Q: What does r2SCAN meta-GGA give for TaNb8Ge [R-3m]?
A: The shear modulus is 31 GPa and the Young's modulus is 89 GPa.

Task: estimate the r2SCAN meta-GGA result for the (211) surface of rock-salt VH [Fm-3m].
Answer: work function 3.91 eV

Q: What does r2SCAN meta-GGA give for cubic AlBiRa2O6 [Fm-3m, no. 225]?
A: The formation energy is -2.33 eV/atom.

Task: estimate the r2SCAN meta-GGA result for In2HfO5 [Pnma].
Answer: formation energy -2.47 eV/atom